First-principles data

Formula & Space group & Functional & N(EF) [per eV per atom] \\
\hline
L12 NbRu3 & Pm-3m & DFT (r2SCAN) & 1.03 \\
WPd6Zn & P4/mmm & DFT (r2SCAN) & 0.34 \\
Ca2Mg5Zn4 & Immm & DFT (r2SCAN) & 0.44 \\
TaZnGaAl & I-4m2 & DFT (r2SCAN) & 0.30 \\
LaMg2Ir & Cmcm & DFT (r2SCAN) & 0.70 \\
Ir2TiGe & I4/mmm & DFT (r2SCAN) & 0.15 \\
PtAlRhO6 & P-31c & DFT (r2SCAN) & 0.21 \\
CaLa2Cu2 & P4/mbm & DFT (r2SCAN) & 1.00 \\